Computed values

| Crystal | Functional | Remark | Result |
|---|---|---|---|
| LiYF4(112)–Pt(001) interface | r2SCAN+rVV10 with HSE06 band edges | - | electron injection barrier 5.11 eV |
| I4/mmm TiAl3(001) on P4/nmm Ta2Se(001) | r2SCAN+rVV10 | - | work of separation 1.21 J/m^2; closest atomic contact across the interface 2.47 Å; work function of TiAl3 minus that of Ta2Se 0.65 eV |
| F-43m AlSb(110) on I-42d AgGaTe2(110), fit 3 | r2SCAN+rVV10 with HSE06 band edges | this method missed its lab check | VBO (AlSb − AgGaTe2) 0.13 eV; CBO (AlSb − AgGaTe2) 0.63 eV |
| tetragonal NbP(101)/cubic HfO2(111) interface | r2SCAN+rVV10 | - | closest atomic contact across the interface 1.91 Å; interfacial dipole shift 0.54 eV |
| P63/mmc WSe2(0001) on P-3m1 MgBr2(0001) | r2SCAN+rVV10 with HSE06 band edges | - | VBO (WSe2 − MgBr2) 2.81 eV; CBO (WSe2 − MgBr2) -1.23 eV |
| I4/mmm Ca4As2O(001) on F-43m GaP(110) | r2SCAN+rVV10 with HSE06 band edges | - | VBO (Ca4As2O − GaP) 0.19 eV; CBO (Ca4As2O − GaP) -0.17 eV |
| GaN(10−10)–Sb(0001) interface | r2SCAN+rVV10 | - | interlayer distance at the interface 2.54 Å |
| Zr6FeAl2 on AlGaN2(0001) | r²SCAN | - | interfacial energy σ -0.06 J/m^2 |
| TiB(210)–AgMg(110) interface | r2SCAN+rVV10 | - | work of separation 2.38 J/m^2; work of adhesion (limited to the metal's work of cohesion) 2.18 J/m^2; contact angle θ 0 degrees; interlayer distance at the interface 1.97 Å |
| amorphous Hf0.9Er0.1O1.95 in contact with GaN | dielectric-dependent PBE0 | a learned potential made the glass; 4f levels left out | calculated insulator band gap 6.082 eV |
| cubic TaN(100)/tetragonal Zr2Ni(101) interface | r2SCAN+rVV10 | - | work of separation 3.48 J/m^2; closest atomic contact across the interface 2.15 Å; work function of TaN minus that of Zr2Ni -0.61 eV |
| CdF2(110)–TiN(001) interface | r2SCAN+rVV10 with HSE06 band edges | - | electron injection barrier -0.45 eV |